Computed values

Within DFT (r2SCAN), Fe6HfSi4P2 in Immm, No. 71 is found to have a calculated band gap of 0.0 eV.
SnSe in Pnma was studied in hybrid DFT (HSE06), where its calculated band gap equals 1.0 eV. When SnSe (orthorhombic distorted rocksalt) is measured, the band gap is 0.9 eV.
Within r2SCANh, Cu16Zn8Ge7RuS32 in P-4 is found to have a calculated band gap of 1.4 eV.
Within hybrid DFT (HSE06), Cr2Mn4Sr3Ba3O18 in P321, No. 150 is found to have a calculated band gap of 0.6 eV.